First-principles data

FeScSb2O6 [P2_1/c, monoclinic] was studied in r2SCAN+U+rVV10, where its formation energy from the elements equals -1.99 eV per atom.
Ga2ZrO5 [Pbam, orthorhombic] was studied in r2SCAN, where its formation energy from the elements equals -2.59 eV per atom.
Tl6Ba6Hf4IrTa7O36 [P3m1, trigonal] was studied in r2SCAN, where its formation energy from the elements equals -2.88 eV per atom.
ZnPdScF7 [P-1] was studied in r2SCAN, where its formation energy from the elements equals -2.87 eV per atom.